Computed values

Compound  Space group  System  Theory  Remark  Result
ZnS  P6_3mc  (11-20) PSF, displacement vector 1/2[1-101], one fault every 31 Å  HSE06 on r2SCAN geometries  not checked against measurements  computed E_g without the fault 3.443 eV
clean Ru(0001) surface  -  band of the Ru-B stretch of B bonded to two Cl and three Ru (mixed with the skeletal bend at B bonded to two Cl and three Ru; one mode per cell) at the reacting site after the step BCl3 → BCl2* + Cl*, A_cell = 1.0 nm²  r2SCAN+rVV10  such values missed their lab check in r2SCAN+rVV10; the product may have lower forms  harmonic vibrational frequency 417 cm-1
layered hexagonal (held flat) GaN with Sc on 33.3% of the cation sites, with the dopants filling adjacent basal planes in turn  -  stress-free, Ga32Sc16N48 cell  r2SCAN+rVV10  -  lattice parameter a 3.485 Å; lattice constant c 4.447 Å
an isolated pair of neutral Mn and Xe atoms  -  lowest electronic state found, relative to the separate atoms  scalar-relativistic PBE0  not checked against measurements  interatomic potential at 1.3 Å 51.59 eV; interatomic potential at 1.4 Å 35.29 eV; interatomic potential at 1.5 Å 24.43 eV; interatomic potential at 1.6 Å 17.12 eV; interatomic potential at 1.8 Å 8.689 eV; interatomic potential at 2 Å 4.485 eV